Calculated properties

Formula; Symmetry; Theory; max. atomic moment [μB]; Magnetisation μ0M [T]; Magnitude of the spin polarisation P at the Fermi energy [%]; Energy of the lowest non-ferromagnetic order relative to the ferromagnetic state [meV per magnetic atom]
LuZr2N2; P-3m1; r2SCAN; 0.09; 0.09; 7; 2